complex of one oxygen vacancy and 2 fluorine atoms near the a-SiO₂/a-InGaZnO₄ interface, z = 2.2 Å into amorphous InGaZnO₄, with z = 0 at interface 1 / HSE06 hybrid DFT (remark: one site in one model; a lower structure may be missing; not checked against measurements) / F binding energy, positive when bound, referenced to 2 separate F_i 5.1 Å into a-InGaZnO₄, EF at the VBM of a-InGaZnO₄: -3.34 eV / interstitial-F binding energy (positive if bound) relative to 2 separate F_i 5.1 Å into amorphous InGaZnO₄, Fermi energy at the a-InGaZnO₄ gap center: 1.91 eV